Task: estimate the LDA result for cubic PbTiO$_3$ [Pm$\bar{3}$m, no. 221] (relaxed from Pm-3m).
Answer: relative total energy (I4/m phase taken as zero) 6.70 meV per atom